DFT results

[r2SCAN+rVV10] β-HCoO2, neutral V_H defect, 64-atom cell, from the pure elements (remark: doubtful: the cell's symmetry or starting geometry may have kept it from a lower structure): formation energy E_f = 1.96 eV
[PET-OMat-S (machine-learned potential)] TiMn3 (P3m1), neutral Mn-on-Ti antisite (next to 12 Mn and 4 Ti), 36-atom cell, Mn-rich: formation energy E_f = 0.04 eV
[PBEsol] hexagonal Au2Sn3 (No. 194), neutral V_Au defect, 40-atom cell, Sn-rich: formation energy E_f = 0.29 eV
[r2SCAN+rVV10] orthorhombic Sr4TiCoO8 (No. 65), neutral V_Sr defect (site 2 of 2), 28-atom cell, from the pure elements (remark: doubtful: it includes the strain energy of another functional's geometry): formation energy E_f = 8.86 eV